DFT results

According to DFT (r2SCAN), Sc4CuTe (P21/m) has a ΔEf of -0.50 eV atom⁻¹.